Computed values

| Crystal | Symmetry | System | Theory | Surface energy [J/m²] |
|---|---|---|---|---|
| RbLaSiS₄ | #62 | (310) slab | DFT-r2SCAN | 0.29 |
| Pb₄Sn₁₁VTe₁₆ | #8 | (021) slab | r²SCAN+rVV10 | 0.35 |
| La₂InTe | #63 | (010) slab | DFT-r2SCAN | 0.43 |
| AgIn2I3 | Pnma | (010) surface | r²SCAN+rVV10 | 0.24 |
| NaAg₁₅Cd₈Si₈S₃₂ | #1 | (111̄) slab | DFT-r2SCAN | 0.22 |
| Pr₃Si₂ | #127 | (111) slab | DFT-r2SCAN | 1.08 |
| Cd₂B₂O₅ | #2 | (102̄) slab | DFT-r2SCAN | 0.46 |
| shandite-type Ni₃Sn₂S₂ | #166 | (0001) slab, spin polarization neglected | DFT-r2SCAN | 0.48 |